When a Sc_{Hf}-F_{O} pair in monoclinic hafnium dioxide (charge -1, spin 1/2, on the O site with 3 Hf at a mean 2.08 Å, about C1 symmetry, nucleus: Hf with 6 O at 2.07 to 2.28 Å and 1 F at 2.19 Å, with the most spin) is calculated with DD-PBE0 on HSE06 geometries (remark: hardly checked against measurements for such a metal; the orbital term is left out, and may be large; the isotropic part lacks core polarization), the ¹⁷⁷Hf Fermi contact hyperfine interaction is -11.6 MHz and the ¹⁷⁷Hf anisotropic hyperfine parameter b (A∥ = a + 2b) is 7.24 MHz.